Calculated properties

rev-vdW-DF2 run on Al(CH3)2ClF(ads) → Al(CH3)2Cl(ads) + F(ads) on Al-terminated Al3Ti(110) (remark: this method missed its lab check) finished: activation barrier relative to the adsorbed reactant = 1.07 eV
r2SCAN+rVV10 run on Pca2_1 Hf0.5Zr0.5O2 (101) slab in vacuum (12 cation layers), Ps along c, interleaved Hf and Zr atomic layers, each surface carrying 3 H2O and the positive one donating 1 H⁺ to the negative one, counts per 37 Å² cell (remark: not checked against measurements) finished: bond length averaged over cation layer 7 counting inward from the face toward which the polarization points = 2.140 Å, bond length averaged over cation layer 8 counting inward from the face toward which the polarization points = 2.139 Å, bond length averaged over cation layer 9 counting inward from the face toward which the polarization points = 2.140 Å, bond length averaged over cation layer 10 counting inward from the face toward which the polarization points = 2.139 Å, bond length averaged over cation layer 11 counting inward from the face toward which the polarization points = 2.143 Å, bond length averaged over cation layer 12 counting inward from the face toward which the polarization points = 2.122 Å